Calculated properties

P replacing O (PO) in α-Ga2O3 in R-3c, #167 (charge -1) was studied in DFT-r2SCAN, where its P–Ga interatomic distance (2 closest Ga neighbours) equals 2.15 Å, its force constant k of the P–Ga stretch (2 nearest Ga atoms) equals 15.7 eV/Å², its P–Ga distance (3rd to 4th nearest Ga atoms) equals 2.21 Å and its P–Ga bond-stretching force constant k (3rd–4th closest Ga atoms) equals 12.4 eV/Å².